Calculated properties

crystal & space group & theory & formation energy from the elements [eV per atom] & expt. \\
\hline
Bi3LiO4Cl2 & Amm2, No. 38 & r2SCAN+rVV10 & -1.6 & - \\
AlSCNCl2 & Pm, No. 6 & r2SCAN+rVV10 & -0.8 & - \\
Lu5Na11C2P2 & P-3m1, No. 164 & DFT (r2SCAN) & -0.4 & - \\
C2ON2 & Cmcm & r2SCAN+rVV10 & 0.0 & - \\
NiLi2N & P6/mmm, No. 191 & DFT-PBEsol & -0.4 & - \\
vacancy-ordered double perovskite PdRb2Br6 & Fm-3m, No. 225 & r2SCAN+rVV10 & -1.1 & - \\
LiAsTe2 & R-3m, No. 166 & r2SCAN+rVV10 & -0.4 & - \\
Rb2NbVO6 & C2/m & DFT (r2SCAN) & -2.6 & - \\
monoclinic As2Te3 & - & r2SCAN+rVV10 & 0.0 & formation enthalpy = -37.7 kJ/mol (monoclinic, 298.15 K) \\
CuBa2Se & P3m1, No. 156 & DFT (r2SCAN) & -1.2 & - \\
Zn2CuIr5B2 & P4/mbm, No. 127 & DFT (r2SCAN) & -0.2 & - \\
Zn2Ca & P63/mmc, No. 194 & DFT (r2SCAN) & -0.3 & Zn2Ca (Imma): formation enthalpy = -22.5 kcal/mol (298 K) \\